Computed values

formula; space group; method; volume [Å³ per atom]
Sr2Hf3O8; C2/m; MACE-MPA-0 (machine-learned potential); 15.4
ordered Cd0.25Zn0.75S0.75Se0.25; R3m; PET-OMat-S+D3(BJ) (machine-learned potential); 21.6
Pb2ZnSSe2; Imm2; HSE06; 24.9
Sr2Zn2In2GaPb3; C2; N12; 27.0